DFT results

Q: What does DFT-r2SCAN give for Li$_{2}$Zn$_{2}$AsP (P$\bar{4}$m2, tetragonal)?
A: The V/N is 16.3 Å^3/atom.

Task: estimate the DFT-PBEsol result for a 2D slab of HfSnS$_{4}$ (C2/m, monoclinic) (thickness of 2 layers).
Answer: electron affinity (EA) 6.43 eV